Calculated properties

orthorhombic Ba5Se3STe [Imm2, #44] by DFT-r2SCAN → mixing enthalpy with respect to Immm Ba5Se4Te and Immm Ba5S4Te 4.747 meV atom⁻¹